Simulation summary

a single Co adatom on Al(111) with Mo in a quarter of its top layer | transition-state theory on r2SCAN+rVV10 with PBEsol's prefactor (remark: not checked against measurements; the adatom is metastable, as it's lower once it enters or rearranges the surface; the adatom is partly embedded, or the surface buckles under it; functionals disagree on its spin; the slab's magnetism may be an artefact; the added element's arrangement is assumed; the prefactor is assumed, and may be tenfold off) | rate per path of exchange with a surface atom (25 °C) 5.3e+06 s⁻¹ | rate per path of exchange with a surface atom (100 °C) 8.7e+07 s⁻¹ | rate per path of exchange with a surface atom (250 °C) 2.1e+09 s⁻¹ | rate per path of exchange with a surface atom (400 °C) 1.3e+10 s⁻¹
V_O–NH complex near the m-HfO2(001)/a-SiO2 interface, 0.2 Å from interface 1, on the monoclinic HfO2 side | HISS (remark: one site in one model; a metastable level in HSE06; involves a charge at which the stack's own anions bond to each other; the same calculation in HSE06 missed its lab check) | transition level above valence band of monoclinic HfO2 (+2/+1) 1.76 eV
Mg cluster with 2 atoms on Ru(0001), most stable configuration found, no reaction with the surface | r2SCAN+rVV10 (remark: this method missed its lab check) | energy per atom relative to the bulk metal -0.83 eV | binding energy per atom against free atoms (positive if bound) 2.65 eV
wurtzite GaN (P6_3mc), Sr-on-Ga substitution (Sr_Ga), charge 0, spin 1/2, about Cs symmetry, nucleus: Sr with 5 N at 2.31 to 3.05 Å, part of the defect, 2.32 Å from the atom with the most spin | r2SCAN on HSE06 geometries | quadrupole coupling eQVzz/h of ⁸⁷Sr 51.9 MHz | net spin on the atom (in its Voronoi cell) 0.045 electrons
α-cristobalite SiO2(101) surface with 4.9 single silanol groups per nm², band of the antisymmetric deformation of CH3 bonded to O (6 modes per cell) at the reacting site before the step O-Hf(OMe)3* → O-HfH(OMe)2* + H2C=O (earlier: Hf(OMe)4 monomer binds at O-H and loses OMe as MeOH), supercell cross-section 1.6 nm² | rev-vdW-DF2 (remark: not checked against measurements) | infrared intensity (per cell, field normal to the surface) 8.4 km/mol
hydroxylated m-ZrO2(001) at a bridging OH coverage of 7.5 nm⁻², surface O atom (bonded to H and 2 Zr, and to Hf of the adsorbate; 0.2 Å above the adsorbate-free surface's top heavy atom) beside the adsorbed product of the step O-Hf(NEtMe)3* + H2O → O-Hf(NEtMe)2(OH)* + HNEtMe (earlier: Hf(NEtMe)4 binds at O-H and loses NEtMe as HNEtMe), 0.93 nm⁻² coverage | r2SCAN on r2SCAN+rVV10 geometries (remark: the product may have lower forms) | Bader charge of O (ground state) -1.37 e | Bader charge of O (with the core hole, counting its charge) -0.86 e
Cl-substituted TiO2-terminated tetragonal SrTiO3(001), initially bare, with 7.4 O per nm² each swapped for 2 Cl, removal of one surface atom as TiCl4(g), 1.21 nm^2 surface supercell | RPBE//r2SCAN+rVV10 (remark: not checked against measurements; a rebuilt layer, which a real surface needn't reach; an upper bound) | removal energy (at the easiest site found, with any ligands taken from the surface) 0.25 eV
amorphous In-Ga-Zn oxide (In:Ga:Zn = 1:3:6), O atom (neighbours Ga at 1.86 Å (which has 4 O), Ga at 1.89 Å (4 O), In at 2.17 Å (7 O); 3.36 Å from the defect) at an O vacancy (charge +2; the missing O was bonded to 1 Ga and 2 Zn; nearest metals Zn at 2.3 Å, Zn at 2.4 Å, Zn at 2.9 Å, Ga at 3.0 Å and Ga at 3.1 Å) | LAK on r2SCAN geometries (remark: such values missed their lab check; a learned potential made the glass; includes a lasting rearrangement of the glass) | quadrupole coupling C_Q of ¹⁷O 4.29 MHz | field-gradient asymmetry η 0.64
the gas-phase ligand exchange WH3(O)Cl + BH3 → WH4(O) + BH2Cl | ωB97X-D3(BJ) | W-Cl distance (reacting bond in the first reactant) 2.27 Å | W-Cl Mayer bond order (reacting bond in the first reactant) 1.09 | Hirshfeld charge on the W in the first reactant 0.56 e | B-H distance (reacting bond in the second reactant) 1.20 Å | B-H Mayer bond order (reacting bond in the second reactant) 0.98 | Hirshfeld charge on the B in the second reactant 0.18 e
A-type La2O3, Zr–vacancy complex (Zr_La–v_O), charge +2, spin 1/2, on the O site with 4 La at a mean 2.39 Å, about C3v symmetry, nucleus: O with 6 La at 2.63 to 2.80 Å, 2.63 Å from the atom with the most spin, mean of 3 alike | PBEsol on HSE06 geometries | isotropic ¹⁷O hyperfine coupling a -2.84 MHz | axial ¹⁷O hyperfine coupling b (A∥ = a + 2b) -0.91 MHz | quadrupole coupling eQVzz/h of ¹⁷O 0.45 MHz | net spin on the atom (in its Voronoi cell) 0.032 electrons
cation-codoped polar orthorhombic Hf0.5Zr0.5O2 containing Y (3.12% of cation sites) and P (3.12% of cation sites), zero stress, single Hf15Zr15YPO64 SQS, homogeneous polarization switching via Pbcm, O ions crossing the cation planes | DFT (LDA) (remark: not checked against measurements) | switching barrier 153.2 meV per formula unit | energy of the reversed state relative to the start, with the dopants left in place 4.9 meV per formula unit | spontaneous polarization (half the charge switched along c) 73.5 μC/cm²
NbAl3 (I4/mmm), vacancy-assisted Ge migration, on the Al sublattice, in a pair with one Al vacancy | DFT-r2SCAN (remark: this method missed its lab check) | activation energy of diffusion at a fixed vacancy concentration 0.85 eV